Calculations on CoKMoS<sub>3</sub> (space group P2<sub>1</sub>/m) with r2SCAN shifted to the HSE06 gap yield a refractive index at 589 nm (at 25° from a) of 2.47, a refractive index at 589 nm (along b) of 3.78 and a refractive index at 589 nm (at 49° from c) of 4.26.
With r²SCAN, we obtain for Hf<sub>2</sub>MgN<sub>4</sub>Sc (space group Imma) an elastic constant (C11) of 435 GPa, an elastic constant (C12) of 91.6 GPa, an elastic constant (C13) of 127 GPa, an elastic constant (C22) of 473 GPa, an elastic constant (C23) of 115 GPa and an elastic constant (C33) of 429 GPa.
Calculations on Ba4Os6O18Cl (space group I23) with r²SCAN yield a mean Bader charge (Ba) of 1.66 e, a mean Bader charge (Os) of 2.19 e, a mean Bader charge (O) of -1.06 e and a mean Bader charge (Cl) of -0.77 e.
Calculations on CdSnTe<sub>4</sub>Tl<sub>2</sub> (space group I-42m) with r2SCAN+rVV10 yield an electrons per atom (filled shells, Tl 6s) of 1.9, a band centre from the valence band top (filled shells, Tl 6s) of -4.97 eV, an electrons per atom (filled shells, Tl 6p) of 1.1, an electrons per atom (filled shells, Cd 4d) of 10, a band centre from the valence band top (filled shells, Cd 4d) of -8.63 eV and an electrons per atom (filled shells, Sn 5s) of 1.4.
Calculations on AgCdO<sub>2</sub> (space group C2/m) with r2SCAN shifted to the HSE06 gap yield a refractive index at 589 nm (along b) of 1.01, a refractive index at 589 nm (at 34° from c) of 2.54 and a refractive index at 589 nm (at 31° from a) of 2.87.
Calculations on Au<sub>2</sub>Ge<sub>2</sub>La<sub>3</sub> (space group C2/m) with r²SCAN yield a states at the Fermi level per eV per atom of its element (La 5d) of 1.29, a states at the Fermi level per eV per atom of its element (La 4f) of 0.12, a states at the Fermi level per eV per atom of its element (Au 5d) of 0.088, a states at the Fermi level per eV per atom of its element (Ge 4s) of 0.041 and a states at the Fermi level per eV per atom of its element (Ge 4p) of 0.35.
Calculations on CoCr<sub>2</sub>MnO<sub>6</sub> (space group R3) with HSE06 yield a sizes of the largest moments within atomic spheres (Mn) of 2.72 μB, a sizes of the largest moments within atomic spheres (Co) of 2.55 μB and a sizes of the largest moments within atomic spheres (Cr) of 2.47 μB.
With r²SCAN, we obtain for LaSr<sub>7</sub> (space group Fm-3m) a unscreened plasma energy of free electrons of 2.06 eV, a lowest plasmon of 4.33 eV, a width of clear window above plasmon of 0.21 eV, a plasmonic quality −ε1/ε2 at 633 nm of 0.68, a sunlight absorbed by an opaque piece of 40 % and a daylight through a 10 nm film of 51 %.